When an As_Al center in sapphire (Al2O3) (charge +1, spin 1/2, about C3 symmetry, nucleus: Al with 6 O at 1.85 to 1.97 Å, 3.54 Å from the atom with the most spin, mean of 3 alike) is calculated with PBEsol on HSE06 geometries (remark: this charge is never the stable one; the sign means little, as η is near 1), the quadrupole coupling eQVzz/h of ²⁷Al is 1.90 MHz.
We ran HSE06 on As on N's site in wurtzite AlN in P63mc (charge +3, spin 1/2, about C1 symmetry, nucleus: Al with 4 N at 1.86 to 1.91 Å, 4.96 Å from the atom with the most spin) and found that its quadrupole coupling eQVzz/h of ²⁷Al is -4.10 MHz, its field-gradient asymmetry η is 0.73, its net spin on the atom (in its Voronoi cell) is 0.007 electrons, its net s spin on the atom (in its PAW sphere) is 0.001 electrons, its net p spin on the atom (in its PAW sphere) is 0.004 electrons and its net d spin on the atom (in its PAW sphere) is 0.002 electrons.